[r2SCAN] NiFeSi₂ (space group #225): magnetization M = 0.46 μ_B/atom
[r2SCAN] Ti₄Li₅F₁₈ (space group #148) (remark: the magnetic order is undecided): magnetization M = 0.11 μ_B/atom
[r2SCAN] ZnNi₃Ti₃Si₂ (space group #189): magnetization M = 0.00 μ_B/atom
[r2SCAN] Be₄Ni₅ThSi₄ (space group #140): magnetization M = 0.00 μ_B/atom
[r²SCAN+U+rVV10] Cs3CoO3I (space group P21): magnetization M = 0.00 μ_B/atom
[r²SCAN+rVV10] ordered BiOI₀.₅Br₀.₅ (space group #99): magnetization M = 0.00 μ_B/atom
[r²SCAN+rVV10] ordered Na₀.₅Li₀.₅HSO₄ (space group #1): magnetization M = 0.00 μ_B/atom
[PBE] ilmenite NaSbO3 (space group R-3): magnetization M = 0.00 μ_B/atom